{"formula": "C₉H₉F₃N₄O₄", "sg": "P1̄", "xc": "r2SCAN+rVV10 shifted to the HSE06 gap", "refractive index at 589 nm (at 36° from c)": 1.46, "refractive index at 589 nm (at 37° from b)": 1.80, "refractive index at 589 nm (at 47° from a)": 1.84}
{"formula": "K₃PaV₂O₈", "sg": "C2/m", "xc": "r2SCAN shifted to the HSE06 gap", "refractive index at 589 nm (at 30° from a)": 1.99, "refractive index at 589 nm (along b)": 2.00, "refractive index at 589 nm (at 33° from c)": 2.01}
{"formula": "C18H54B2P2Si4", "sg": "P-1", "xc": "r2SCAN+rVV10 shifted to the HSE06 gap", "refractive index at 589 nm (at 40° from a)": 1.65, "refractive index at 589 nm (at 6° from b)": 1.65, "refractive index at 589 nm (at 32° from c)": 1.67}
{"formula": "Zn2TeS", "sg": "Cm", "xc": "r2SCAN shifted to the HSE06 gap", "refractive index at 589 nm (at 6° from c)": 2.74, "refractive index at 589 nm (nearly perpendicular to the bc plane)": 2.75, "refractive index at 589 nm (along b)": 2.79}
{"formula": "NH4NO3", "sg": "P-421m", "xc": "r2SCAN+rVV10 shifted to the HSE06 gap", "refractive index at 589 nm (across c)": 1.57, "refractive index at 589 nm (along c)": 1.73, "lab value": "refractive index = 1.509 (tetragonal, stable 84 to 125 C, at 589 nm, in the basal plane), refractive index = 1.585 (tetragonal, at 589 nm, greatest principal value)"}
{"formula": "C17H15N2O3P", "sg": "P-1", "xc": "r2SCAN+rVV10 shifted to the HSE06 gap", "refractive index at 589 nm (at 36° from c)": 1.69, "refractive index at 589 nm (at 8° from a)": 1.89, "refractive index at 589 nm (at 45° from b)": 1.93}
{"formula": "AuSe₂O₅", "sg": "C2/c", "xc": "r2SCAN+rVV10 shifted to the HSE06 gap", "refractive index at 589 nm (at 5° from c)": 4.59, "refractive index at 589 nm (nearly perpendicular to the bc plane)": 2.28, "refractive index at 589 nm (along b)": 2.46}
{"formula": "CsHS₂O₇", "sg": "P1̄", "xc": "r2SCAN shifted to the HSE06 gap", "refractive index at 589 nm (at 35° from a)": 1.53, "refractive index at 589 nm (at 14° from b)": 1.54, "refractive index at 589 nm (at 22° from c)": 1.57}